We ran evGW0@r2SCAN on BiAs₃Se₆ (P2₁/m, no. 11) (ε_biax = +1.5% in the (001) plane, all other strains zero) (remark: doubtful: the step to a band edge, which was taken from another method's bands, may not hold here) and found that its calculated E_gap is 0.94 eV.
We ran HLE17 on ZnCoLa (P6̄2m, no. 189) and found that its calculated E_gap is 0.00 eV.
We ran DFT-HSE06 on InAlFe₃Si₃ (P1̄, no. 2) (-2% (001) biaxial strain) and found that its calculated E_gap is 0.71 eV.
We ran mBJ on TlKO (C2/m, no. 12) (uniaxial [010] strain of -2.4%) and found that its calculated E_gap is 2.12 eV.
We ran B3PW91 on RhCs₃F₆ (C2/m, no. 12) (uniaxial [010] strain of -1%) and found that its calculated E_gap is 4.79 eV.
We ran DFT-HSE06 on Hg₂Cd₃SSe₄ (R3m, no. 160) (uniaxial strain ∥ [0001]: +2%, transverse dimensions constant) and found that its calculated E_gap is 0.52 eV.
We ran DFT-HSE06 on scheelite-type lutetium orthovanadate (I4₁/a, no. 88) and found that its calculated E_gap is 4.14 eV. In the lab, LuVO4 (I41/amd) shows a band gap of 3.8 eV (single crystal).
When Ag₃Pt₂ (I4/mmm, no. 139) is calculated with DFT-HSE06, the calculated E_gap is 0.00 eV.